## clean W(110) surface, reaction Mo(NtBu)2(NMe2)2 → Mo(NtBu)2(NMe2)* + NMe2* (Mo(NtBu)2(NMe2)2 = bis(tert-butylimido)bis(dimethylamido)molybdenum) at a full inhibitor layer of trimethoxy(propyl)silane (bound by Si(nPr)(OMe)3 → SiC5H13O2* + CH2O* + ½ H2; 2.0 per nm²), less one molecule per cell,, 1.48 nm² periodic slab model
r2SCAN+rVV10 results
remark: not checked against measurements; the reference layer relaxed to a lower form
ΔE<sub>rxn</sub> (separated reactants → adsorbed products): -2.00 eV

## Nb-substituted R3m InGaZnO<sub>4</sub> (Ga-site fraction 6.25%, dopant density 7.7×10²⁰ cm⁻³), Ga/Zn layer-ordered crystal, periodic neutral dopants on C<sub>s</sub> sites, pristine r2SCAN cell, no SOC
LAK on r2SCAN geometries results
remark: the same calculation in HSE06 missed its lab check; another form is close in energy, and other methods may prefer it
Burstein–Moss shift of the undoped host at the same electron concentration in the rigid-band approximation: 0.979 eV
m*<sub>e</sub>,opt of the undoped host in the RBA at matched carrier density: 0.394 mₑ
rigid-band unscreened plasma energy of the pristine host at equal electron density: 1.64 eV